Relaxed structures from a DFT study of Mg on Si's site next to P on Si's site in Si3N4 (P63/m)

They can include metastable forms, forms that only their symmetry keeps from distorting, and reference structures, such as a clean host or a free molecule. Many lattices were held, and may come from another functional. Learned potentials proposed many of the starting structures, and made any amorphous part.

A supercell with the defect (1 Mg, 96 N, 1 P and 70 Si atoms, charge +1, net moment 2 μB), relaxed in HSE06:
168
Lattice="0 -13.173 0 11.4082 -6.5865 0 -3.8027 6.5865 11.6245" pbc="T T T"
N 8.635 -15.362 0.715
Si 5.501 -14.673 0.733
Mg 2.434 -14.254 0.684
Si 10.035 -14.335 0.718
N 5.173 -12.971 0.726
N 1.385 -11.25 0.716
N 8.989 -11.205 0.721
Si -0.205 -10.515 0.72
Si 7.407 -10.5 0.72
N 0.006 -8.796 0.726
N 7.616 -8.789 0.717
N 4.826 -8.729 0.727
Si 1.589 -8.106 0.724
Si 9.214 -8.12 0.723
Si 6.249 -7.741 0.729
N 1.405 -6.381 0.725
N 9.032 -6.391 0.723
N 5.2 -4.728 0.731
Si 3.633 -4.034 0.737
N 0.911 -2.239 0.736
N 3.975 -2.327 0.756
N 10.398 -17.589 2.18
Si 7.856 -15.868 2.178
N 6.293 -15.11 2.192
N 9.992 -13.388 2.169
Si 5.189 -11.998 2.175
Si 9.814 -11.662 2.178
Si 2.233 -11.531 2.213
N 6.6 -11.008 2.173
N 3.833 -10.933 2.173
Si 4.03 -9.217 2.18
N 2.422 -8.566 2.18
N 10.007 -8.576 2.198
N 6.234 -6.812 2.195
Si 1.366 -5.44 2.183
Si 9.002 -5.449 2.18
Si 6.044 -5.099 2.188
N -0.009 -4.413 2.216
N 2.795 -4.444 2.181
N 7.623 -4.402 2.178
Si 0.189 -2.688 2.165
N 2.446 -13.245 2.383
N 3.811 -2.19 3.544
N 8.644 -15.364 3.634
Si 5.417 -14.677 3.622
Si 10.029 -14.322 3.624
N 5.182 -12.959 3.623
N 8.975 -11.218 3.632
Si -0.232 -10.479 3.641
Si 7.398 -10.507 3.633
N -0.004 -8.771 3.636
N 4.819 -8.744 3.642
Si 1.59 -8.107 3.636
Si 9.19 -8.115 3.641
Si 6.238 -7.749 3.648
N 1.416 -6.385 3.636
N 9.019 -6.388 3.639
N 5.192 -4.617 3.626
Si 3.603 -3.933 3.619
N 1.011 -2.159 3.636
N 1.365 -11.152 3.658
N 7.603 -8.796 3.651
Si 2.414 -1.16 3.716
Si 5.172 -12.012 5.088
Si 2.204 -11.652 5.103
N 3.794 -10.974 5.083
N 6.579 -11.004 5.081
Si 4.009 -9.256 5.088
N 2.423 -8.558 5.089
N -1.402 -6.791 5.08
N 6.202 -6.792 5.093
Si 1.383 -5.427 5.08
Si 8.984 -5.437 5.088
Si -1.588 -5.065 5.079
Si 6.016 -5.071 5.088
N 0.003 -4.385 5.091
N 2.79 -4.401 5.074
N 7.604 -4.394 5.083
Si 0.205 -2.667 5.095
Si 7.815 -2.684 5.073
N -1.381 -1.974 5.096
N 6.232 -1.962 5.075
N 2.39 -0.207 5.148
N -1.027 2.179 5.092
N 8.621 -15.351 6.521
N 5.205 -12.964 6.535
N 8.971 -11.228 6.533
Si -0.215 -10.502 6.542
Si 7.388 -10.503 6.534
N 4.811 -8.754 6.541
N 7.602 -8.787 6.543
Si 1.59 -8.103 6.536
Si 9.193 -8.108 6.545
Si -1.384 -7.764 6.503
Si 6.223 -7.741 6.544
N 1.408 -6.379 6.534
N 9.016 -6.379 6.545
N 5.18 -4.608 6.535
Si 3.596 -3.908 6.533
N 3.804 -2.191 6.518
Si 5.397 -1.513 6.533
N 1.366 -11.203 6.552
N 0 -8.785 6.554
N 1.017 -2.184 6.553
Si 2.414 -1.157 6.581
Si 5.174 -12.016 7.99
N 3.792 -10.974 7.991
N 6.571 -10.991 7.984
Si 4.006 -9.26 7.99
N 2.406 -8.561 7.998
N -1.43 -6.834 7.985
N 6.197 -6.781 7.988
Si 1.387 -5.425 7.981
Si -1.605 -5.057 7.988
Si 6.014 -5.057 7.99
N -0.008 -4.406 7.994
N 2.783 -4.406 7.981
N 7.61 -4.378 7.994
Si 0.202 -2.683 8
Si 7.822 -2.668 7.974
N -1.378 -1.973 7.995
N 6.241 -1.961 7.983
N 2.385 -0.198 8.018
Si -2.426 1.155 7.995
Si 2.203 1.527 8.003
N -1.027 2.193 8.001
Si 7.373 -10.471 9.43
N 4.823 -8.76 9.435
N 7.594 -8.763 9.445
Si 1.594 -8.074 9.443
P -1.408 -7.701 9.406
Si 6.219 -7.726 9.44
N 1.425 -6.365 9.438
N 5.172 -4.622 9.439
N -2.439 -4.544 9.406
Si 3.591 -3.919 9.439
N 1.016 -2.178 9.447
N 3.8 -2.205 9.421
Si -2.215 -1.522 9.445
Si 5.386 -1.522 9.433
N -2.384 0.206 9.444
N 5.208 0.203 9.436
N -2.734 4.448 9.43
N -0.064 -8.726 9.488
Si 2.424 -1.167 9.45
N 1.37 2.007 9.458
Si -0.228 2.675 9.452
N -1.377 -6.702 10.617
Si -1.588 -5.029 10.831
N 7.605 -4.396 10.847
Si 5.194 -12.031 10.894
N 3.81 -10.986 10.891
N 6.591 -11.001 10.889
Si 4.034 -9.277 10.884
N 2.447 -8.544 10.879
N 6.193 -6.792 10.898
Si 1.37 -5.416 10.89
Si 6.015 -5.066 10.889
N 0.003 -4.366 10.905
N 2.785 -4.417 10.898
Si 0.214 -2.654 10.904
Si 7.806 -2.674 10.926
N -1.378 -1.969 10.9
N 6.219 -1.978 10.868
N 2.419 -0.219 10.89
Si -2.433 1.153 10.894
Si 2.229 1.497 10.892
N -1.01 2.167 10.904
